Calculations on an O atom (bonded to 2 In and 2 Zn at 1.97 to 2.21 Å) in InGaZnO4 quenched into the amorphous state at 3 K ps⁻¹ (quenched structure 8, no defects) with r²SCAN (remark: such values missed their lab check; a learned potential made the glass) yield a ¹⁷O quadrupolar coupling constant C_Q of 1.10 MHz and an electric-field-gradient (EFG) asymmetry η of 0.77.